Calculated properties

1. Si-terminated fluorite CoSi2(111) under a monolayer of hexagonal BN, (Co) subsurface layer 0.77 Å below the top layer as cut, in-plane cell area 147 Å²: r2SCAN + Boltzmann transport (remark: this method missed its lab check on pure metals) diffuseness 1 - p of electron scattering (share of drift momentum lost, 0 if specular) 0.314, added resistivity times thickness per surface of a thick film 5.92 μΩ cm nm
2. freestanding (001)-oriented HfO2 thin film 6 cation layers thick, cut from the ferroelectric orthorhombic Pca2_1 phase, polar axis [001], (1×2) surface cell of 52 Å² with 1 × (OH⁻ adsorbed on the P+ surface, H⁺ on the P− surface): PBEsol on r2SCAN+rVV10 geometries (remark: not checked against measurements; includes the effect of the field from its faces' net charge) excess energy per surface area (mean of both faces, relative to the crystal and free H2O at 0 K) 1.538 J/m², energy relative to the bulk monoclinic (P21/c) phase and free H2O at 0 K 479.0 meV per cation